solid Pb(C6H12NS2)2 (C6H12NS2 has SMILES CCN(C(=S)[S-])C(C)C), 2 formula units per primitive cell of the C2/c molecular crystal by rev-vdW-DF2 → average Pb-S bond distance 2.835 Å, nearest H–H distance between neighbouring molecules 2.16 Å, minimum intermolecular S–H distance 2.85 Å, minimum intermolecular S–C distance 3.61 Å, minimum intermolecular Pb–S distance 3.37 Å